DFT results

compound & space group & theory & result \\
\hline
Lu2O15Ti6 & #65 & r2SCAN meta-GGA & high-frequency relative permittivity used in polaron modelling 5.89 \\
Ba3HfNb4O15 & #100 & r2SCAN meta-GGA & high-frequency relative permittivity used in polaron modelling 4.93; mode-averaged longitudinal polar-optical phonon energy 63 meV \\
double perovskite AlO6Sr2Ta & #225 & r2SCAN meta-GGA & high-frequency relative permittivity used in polaron modelling 4.02; total (electronic + ionic) dielectric constant used for polaron modeling 23.3; mode-averaged longitudinal polar-optical phonon energy 75 meV \\
β-cristobalite-like CO2 & - & perturbation theory for the dielectric response (r2SCAN) & high-frequency relative permittivity used in polaron modelling 3.10 \\